Simulation summary

Formula, Symmetry, System, Functional, Remark, Result
hydrogenated a-SiC containing 42 atom % H (Si40C44H60 supercell), -, "one NH3 molecule, lowest-energy site in one cell, centered 2.15 Å from the nearest atom of the pristine glass, shortest H–H contact 1.98 Å", r2SCAN on r2SCAN+rVV10 geometries, not checked against measurements; the glass is a bond-switching model, "dissolution energy (referenced to the free gas, negative if favorable) 0.23 eV"
the gas-phase dissociative electron attachment e⁻ + SeH(SH) → Se(SH)⁻ + H, -, -, B2GP-PLYP-D3(BJ)//ωB97X-D3(BJ), not checked against measurements, minimum energy thermochemically required for the reaction at 0 K 0.85 eV
t-phase Hf0.5Zr0.5O2 (P42/nmc) with 6.25% La (cation-site basis) and 1.56% compensating O vacancies (O-site basis), -, "in-plane cell vectors of the polar phase's (111) plane scaled by -1% biaxial strain, own orientation of lowest energy, one special quasi-random Hf15Zr15La2O63 cell", r2SCAN+rVV10, "the tetragonal cell is distorted, and is tetragonal only on average", average transverse effective charge Z*T of La 4.28 e; average transverse effective charge Z*T of Hf 5.26 e; average transverse effective charge Z*T of Zr 5.34 e; average transverse effective charge Z*T of O -2.66 e
gaseous GeMe3(NSi2H6), -, name: (disilylamino)trimethylgermane, ωB97M-V without VV10//ωB97X-D3(BJ), not checked against measurements, "α_iso (static, electronic) 18.8 Å^3"
"amorphous Si3N4, surface groups: 4.3 NH2/nm² + 4.3 NH/nm²", -, "reaction [C2H3O2]* + MoCl5 → Cl* + [C2H3O2]MoCl4 at a full inhibitor layer of acetic acid (bound by AcOH + NH2* → C2H3O2* + NH3; 4.3 per nm²), less one molecule per cell,, cell footprint 1.16 nm², gas pressure set to 10 Pa", transition-state theory on optB88-vdW//r2SCAN+rVV10, not checked against measurements; its edge-sharing tetrahedra may be unusually reactive; its electronic state is in doubt; one patch of a glass that a learned potential made; the slab has a lower form; with estimated vibrations, "log10 of the net rate per site in s⁻¹ at 250 °C, for this reaction in the absence of competing ones -9.5; log10 of the net rate per site in s⁻¹ at 400 °C, for this reaction in the absence of competing ones -7.9; log10 of the net rate per site in s⁻¹ at 550 °C, for this reaction in the absence of competing ones -6.8"
bare Ru(0001) versus amorphous HfO2 with 6.7 OH per nm², -, "initial uptake of dichlorobis(cyclopentadienyl)hafnium after the inhibitor bis(dimethylamino)dimethylsilane (100 Pa; a full layer wherever it stays), precursor at 10 Pa", transition-state theory on optB88-vdW//r2SCAN+rVV10 (no better than guessing on published processes), "r2SCAN+rVV10 missed its lab check on sticking probabilities; first steps on ideal surfaces, not a film's selectivity; one patch of a glass that a learned potential made; the limits are for a further step that takes 1 s or no time; this approach missed its lab check on selectivity; uptake on HfO2 is rough; uptake on Ru(0001) is rough", "lower limit of log10 r_uptake(Ru(0001)) − log10 r_uptake(HfO2) at 150 °C -0.6; lower limit of log10 r_uptake(Ru(0001)) − log10 r_uptake(HfO2) at 250 °C -1.1; lower limit of log10 r_uptake(Ru(0001)) − log10 r_uptake(HfO2) at 350 °C -1.4; orders of magnitude by which uptake on Ru(0001) is faster than on HfO2 at 150 °C, upper limit 2.0; orders of magnitude by which uptake on Ru(0001) is faster than on HfO2 at 250 °C, upper limit 0.9; orders of magnitude by which uptake on Ru(0001) is faster than on HfO2 at 350 °C, upper limit 0.3"
AlN, "P6_3mc, hexagonal", "ordered alloy with Ga substituting for 1 of 2 Al atoms, wurtzite-type, uncharged AlGaN2 cell in space group P3m1 with full (0001) monolayers of Ga, [0001] tensile loading with all other stresses relaxed to zero", r2SCAN, -, d(Ga–N) of the most stretched bond at tensile strain ε = 0% 1.965 Å; d(Ga–N) of the most stretched bond at tensile strain ε = 1% 1.975 Å; d(Ga–N) of the most stretched bond at tensile strain ε = 2.5% 1.993 Å; d(Ga–N) of the most stretched bond at tensile strain ε = 5% 2.027 Å; d(Ga–N) of the most stretched bond at tensile strain ε = 7.5% 2.072 Å; d(Ga–N) of the most stretched bond at tensile strain ε = 10% 2.127 Å
amorphous InGaZnO4 with a low mass density of 4.75 g cm⁻³, -, "O atom (bonded to 2 Ga and 1 Zn; 2.76 Å from the defect) at interstitial H (charge -1; as H on metal; nearest metals In at 1.8 Å, Ga at 3.0 Å, Ga at 3.0 Å, In at 3.0 Å and Zn at 3.1 Å)", LAK on r2SCAN geometries, such values missed their lab check; a learned potential made the glass; usually not the lowest form at this charge, ¹⁷O C_Q 4.96 MHz